DFT results

crystal	case	method	remark	result
splitting of an adsorbed SiHSiH molecule into 2 SiH adspecies on Ru(10-15)	-	harmonic transition-state theory on RPBE//rev-vdW-DF2	-	common logarithm of the rate constant of the back reaction in s⁻¹ per site, at 300 °C and unit coverages 4.0
reaction SiC* → C* + Si* on Si-terminated TaSi2(10-12)	-	harmonic transition-state theory on optB88-vdW//rev-vdW-DF2	the same calculation in rev-vdW-DF2 missed its lab check on barriers; the surface itself rearranges; the saddle has no imaginary mode on a rigid slab	common logarithm of the rate constant of the back reaction in s⁻¹ per site, at 300 °C and unit coverages 10.3
the reaction NH3* + O* → NH2* + OH* on Al-terminated RuAl(100)	-	harmonic transition-state theory on r²SCAN+rVV10//rev-vdW-DF2	the same calculation in rev-vdW-DF2 missed its lab check on barriers	common logarithm of the rate constant of the back reaction in s⁻¹ per site, at 300 °C and unit coverages 10.1
the reaction Al(MeCp)I* → Al(MeCp)* + I* on Al/Sc-terminated Al3Sc(111)	-	harmonic transition-state theory on RPBE//rev-vdW-DF2	-	common logarithm of the rate constant of the back reaction in s⁻¹ per site, at 300 °C and unit coverages 8.5
Ti(NH3)Cl3* → Ti(NH3)Cl2* + Cl* on N/Ti-terminated TiN(100)	-	harmonic transition-state theory on optB88-vdW//rev-vdW-DF2	the same calculation in rev-vdW-DF2 missed its lab check on barriers; a lower minimum than the products' lies just after the saddle	common logarithm of the rate constant of the back reaction in s⁻¹ per site, at 300 °C and unit coverages 10.7
the reaction P2* → 2 P* on Al-terminated θ-CuAl2(001)	-	harmonic transition-state theory on r²SCAN+rVV10//rev-vdW-DF2	the same calculation in rev-vdW-DF2 missed its lab check on barriers	common logarithm of the rate constant of the back reaction in s⁻¹ per site, at 300 °C and unit coverages -0.2
surface reaction SiH3OC(CH3)(CHC(CH3)(O))(ads) → acac(ads) + SiH3(ads) on PtSi(011) with Si termination (lattice parameters b < a < c)	acac: acetylacetonate	harmonic transition-state theory on r²SCAN+rVV10//rev-vdW-DF2	the same calculation in rev-vdW-DF2 missed its lab check on barriers; the saddle is mainly another motion than the bond's breaking	common logarithm of the rate constant of the back reaction in s⁻¹ per site, at 300 °C and unit coverages -2.3; log10 of the reaction probability per incident gas molecule at 300 °C 0.0
reaction Ni(CH2CHCH2)(Cp)* → Ni(Cp)* + CH2CHCH2* on Al/Ni-terminated NiAl(110)	-	harmonic transition-state theory on RPBE//rev-vdW-DF2	DFT didn't follow the whole path	common logarithm of the rate constant of the back reaction in s⁻¹ per site, at 300 °C and unit coverages -9.1; log10 of the reaction probability per incident gas molecule at 300 °C -22.1
CH3C(CH3)NH_ads → CH3C(CH3)N_ads + H_ads on aluminum-terminated Al3Ta(110)	-	harmonic transition-state theory on optB88-vdW//rev-vdW-DF2	the same calculation in rev-vdW-DF2 missed its lab check on barriers; a structure isn't fully relaxed; the program warned about an electronic state; a lower minimum than the products' lies just after the saddle	common logarithm of the rate constant of the back reaction in s⁻¹ per site, at 300 °C and unit coverages 0.8
surface reaction MoO(HCl)(NH)Cl3(ads) → MoO(NH)Cl3(ads) + HCl(ads) on Mo/N-terminated β-Mo2N(001)	-	harmonic transition-state theory on r²SCAN+rVV10//rev-vdW-DF2	the same calculation in rev-vdW-DF2 missed its lab check on barriers; no saddle, as the path falls straight to the products	common logarithm of the rate constant of the back reaction in s⁻¹ per site, at 300 °C and unit coverages -0.7
AlH3Cl* → AlH3* + Cl* on Mo(110)	-	harmonic transition-state theory on rev-vdW-DF2	this method missed its lab check on barriers	common logarithm of the rate constant of the back reaction in s⁻¹ per site, at 300 °C and unit coverages 5.6
the reaction SiHCl3* → SiCl3* + H* on Si-terminated tetragonal MoSi2(112)	-	harmonic transition-state theory on RPBE//rev-vdW-DF2	-	common logarithm of the rate constant of the back reaction in s⁻¹ per site, at 300 °C and unit coverages -3.4; log10 of the reaction probability per incident gas molecule at 300 °C -11.7
decomposition of adsorbed C2H4 to 2 CH2* on tetragonal WSi2(112) terminated by Si	-	harmonic transition-state theory on optB88-vdW//rev-vdW-DF2	the same calculation in rev-vdW-DF2 missed its lab check on barriers; the surface itself rearranges	common logarithm of the rate constant of the back reaction in s⁻¹ per site, at 300 °C and unit coverages -0.5
C2H6* → C2H5* + H* step on the Si-terminated RhSi(011) slab (MnP prototype, axes b < a < c)	-	harmonic transition-state theory on RPBE//rev-vdW-DF2	-	common logarithm of the rate constant of the back reaction in s⁻¹ per site, at 300 °C and unit coverages 0.3; log10 of the reaction probability per incident gas molecule at 300 °C -15.0
dissociation of adsorbed Ti(C2H5)F3 into adsorbed TiF3 and C2H5 on the Al-terminated Al3Ti(110) surface	-	harmonic transition-state theory on r²SCAN+rVV10//rev-vdW-DF2	the same calculation in rev-vdW-DF2 missed its lab check on barriers; may include the slab's own magnetism	common logarithm of the rate constant of the back reaction in s⁻¹ per site, at 300 °C and unit coverages 9.9
transfer of one iodine atom from adsorbed Al(acac)I2 to the Al/Rh-terminated RhAl(110) surface to form adsorbed Al(acac)I	acac: acetylacetonate	harmonic transition-state theory on rev-vdW-DF2	this method missed its lab check on barriers; a pose with a barely broken bond is lower; the barrier may be too low, as DFT didn't follow the whole path	common logarithm of the rate constant of the back reaction in s⁻¹ per site, at 300 °C and unit coverages 10.8
transfer of one chlorine atom from adsorbed Al(acac)Cl2 to the Al/Co-terminated CoAl(110) surface to form adsorbed Al(acac)Cl	acac: acetylacetonate	harmonic transition-state theory on r²SCAN+rVV10//rev-vdW-DF2	the same calculation in rev-vdW-DF2 missed its lab check on barriers; the program warned about an electronic state; the saddle has no imaginary mode on a rigid slab; the slab's lower magnetic state isn't used	common logarithm of the rate constant of the back reaction in s⁻¹ per site, at 300 °C and unit coverages 7.4
reaction P2* → 2 P* on Ni-terminated δ-Ni2Si(100) (axes b < a < c)	-	harmonic transition-state theory on optB88-vdW//rev-vdW-DF2	the same calculation in rev-vdW-DF2 missed its lab check on barriers; the surface itself rearranges; the saddle has no imaginary mode on a rigid slab; the barrier may be too low, as DFT didn't follow the whole path	common logarithm of the rate constant of the back reaction in s⁻¹ per site, at 300 °C and unit coverages 5.5
SiI(CH3)2* → Si(CH3)2* + I* on Cu(111)	-	harmonic transition-state theory on optB88-vdW//rev-vdW-DF2	the same calculation in rev-vdW-DF2 missed its lab check on barriers	common logarithm of the rate constant of the back reaction in s⁻¹ per site, at 300 °C and unit coverages 11.6
reaction Hf(N(CH3)2)2* + H* → Hf(N(CH3)2)* + HN(CH3)2* on Si-terminated HfSi(210) (axes b < c < a)	-	harmonic transition-state theory on RPBE//rev-vdW-DF2	no saddle was found on the path	common logarithm of the rate constant of the back reaction in s⁻¹ per site, at 300 °C and unit coverages 8.0
the reaction NbF2* → NbF* + F* on Si-terminated NbSi2(10-12)	-	harmonic transition-state theory on RPBE//rev-vdW-DF2	the saddle has no imaginary mode on a rigid slab	common logarithm of the rate constant of the back reaction in s⁻¹ per site, at 300 °C and unit coverages 6.0
C–H activation step C5H6(a) → C5H5(a) + H(a) on the Si-terminated (111) facet of CoSi2	-	harmonic transition-state theory on RPBE//rev-vdW-DF2	-	common logarithm of the rate constant of the back reaction in s⁻¹ per site, at 300 °C and unit coverages 8.1; log10 of the reaction probability per incident gas molecule at 300 °C -10.6
the reaction Ti(CH3)Cl3* + AlCl2* → Ti(CH3)Cl2* + AlCl3* on Al-terminated γ-TiAl(110)	-	harmonic transition-state theory on r²SCAN+rVV10//rev-vdW-DF2	the same calculation in rev-vdW-DF2 missed its lab check on barriers; the energy of spin polarization is rev-vdW-DF2's; the slab's lower magnetic state isn't used	common logarithm of the rate constant of the back reaction in s⁻¹ per site, at 300 °C and unit coverages 11.8
dissociation of adsorbed cyclo[CH(SiCl3)CHCHCHCH] into adsorbed Cp and SiCl3 on the Si-terminated TiSi(210) surface (lattice parameters b < c < a)	-	harmonic transition-state theory on RPBE//rev-vdW-DF2	-	common logarithm of the rate constant of the back reaction in s⁻¹ per site, at 300 °C and unit coverages -8.9; log10 of the reaction probability per incident gas molecule at 300 °C -18.5
the reaction ZnCl2* → ZnCl* + Cl* on W(110)	-	harmonic transition-state theory on r²SCAN+rVV10//rev-vdW-DF2	the same calculation in rev-vdW-DF2 missed its lab check on barriers; no saddle was found on the path; a reactant or product has no intact minimum	common logarithm of the rate constant of the back reaction in s⁻¹ per site, at 300 °C and unit coverages 6.1
reaction SiH3CH3* → CH3* + SiH3* on Si-terminated IrSi(011) (axes b < a < c)	-	harmonic transition-state theory on RPBE//rev-vdW-DF2	it probably has a faster way to split; further bonds break past the saddle	common logarithm of the rate constant of the back reaction in s⁻¹ per site, at 300 °C and unit coverages -13.1; log10 of the reaction probability per incident gas molecule at 300 °C -19.6
CH3OH(ads) → CH2OH(ads) + H(ads) on Rh(111) at a Cl precoverage of 7.0 nm⁻²	1.01 nm² cell	harmonic transition-state theory on RPBE//rev-vdW-DF2	-	common logarithm of the rate constant of the back reaction in s⁻¹ per site, at 300 °C and unit coverages 9.5; log10 of the reactive sticking coefficient at 300 °C, neglecting site blocking by the layer -17.9
the reaction Si3H8* → SiH3SiH2* + SiH3* on Ni/Si-terminated NiSi(111) precovered with 2.6 Si per nm²	1.16 nm² cell	harmonic transition-state theory on RPBE//rev-vdW-DF2	DFT didn't follow the whole path	common logarithm of the rate constant of the back reaction in s⁻¹ per site, at 300 °C and unit coverages -6.6; log10 of the reaction probability per incident gas molecule at 300 °C -17.7
the reaction TiCp2* → Ti(Cp)* + (Cp)* on Si-terminated C54-TiSi2(111)	-	harmonic transition-state theory on r²SCAN+rVV10//rev-vdW-DF2	the same calculation in rev-vdW-DF2 missed its lab check on barriers; the surface itself rearranges; DFT didn't follow the whole path	common logarithm of the rate constant of the back reaction in s⁻¹ per site, at 300 °C and unit coverages -1.5
*O3 → *O2 + *O on Ir(111) predosed with oxygen to 9.7 atoms nm⁻²	1.03 nm² cell	harmonic transition-state theory on optB88-vdW//rev-vdW-DF2	the same calculation in rev-vdW-DF2 missed its lab check on clean surfaces' barriers; the layer rearranges into a higher form than its reference, and a lower one may exist; the search may have missed a lower arrangement of the layer; the barrier may be too low, as DFT didn't follow the whole path	common logarithm of the rate constant of the back reaction in s⁻¹ per site, at 300 °C and unit coverages 4.9; log10 of the reactive sticking coefficient at 300 °C, neglecting site blocking by the layer 0.0